Computed values

Calculations on CsGaCl4 (Pnma) with r2SCAN+rVV10 yield a second-order elastic constant C11 of 20.3 GPa, a second-order elastic constant C12 of 11.6 GPa, a second-order elastic constant C13 of 9.4 GPa, a second-order elastic constant C22 of 23.7 GPa, a second-order elastic constant C23 of 7.5 GPa and a second-order elastic constant C33 of 19.9 GPa.
With r2SCAN+rVV10, we obtain for CaSrPCl (P3m1) a conduction-band density-of-states effective mass of 1.7 m₀, a CB effective density of states at 300 K of 5.5e+19 cm^-3, an energy difference between the first and second conduction bands of 1.21 eV, a hole eff. mass of 5.0 m₀, a hole density-of-states effective mass of 11 m₀ and an effective density of states in the valence band at 300 K of 8.9e+20 cm^-3.
Calculations on indium sulphide (In₂S₃) (Pbam) with r2SCAN+rVV10 yield an In 5s electron count per atom (filled states) of 0.9, a centre of gravity of the occupied In 5s states with respect to the top of the valence band of -5.73 eV, an In 5p electron count per atom (filled states) of 1.5, a S 3p electron count per atom (filled states) of 4.6 and a centre of gravity of the occupied S 3p states with respect to the top of the valence band of -2.11 eV.
Calculations on tin ditelluride (SnTe₂) (Ibam) with r2SCAN+rVV10 yield a m_e*[010] of 0.25 m₀, an effective mass of electrons along the crystallographic c axis of 0.32 m₀ and an a-axis electron effective mass of 0.39 m₀.